According to HSE06, •Si≡(Ge,O,Si) dangling bond near the interface of the HfO2/SiO2/Si0.5Ge0.5(001) stack with the Si0.5Ge0.5 strained to Si (0.7 Å into the Si0.5Ge0.5 from interface 1, the upper (001) face of Si0.5Ge0.5 against SiO2, total charge +1, reaction: Si-H + H in a bond of the channel → bare Si + H2) (remark: one path at one site in one model; this method missed its lab check) has a ΔE of the initial state vs. lone neutral DB, free H2 and one hole at E_VBM(Si0.5Ge0.5) of 0.03 eV, a transition state energy (ETS) with respect to the isolated neutral DB, gaseous H2 and a hole at the Si0.5Ge0.5 valence band edge of 0.85 eV and a ΔE of the final state (reference: dangling bond alone at q = 0, free H2, one hole at the Si0.5Ge0.5 VBM) of 0.12 eV.